First-principles data

r2SCAN meta-GGA gives an interstitial As atom in FeSi-type ruthenium monosilicide (P2<sub>1</sub>3, no. 198) (remark: the guest may have taken a host atom's site) a distance from the As atom to its nearest neighbour, Ru (charge +1) of 2.40 Å.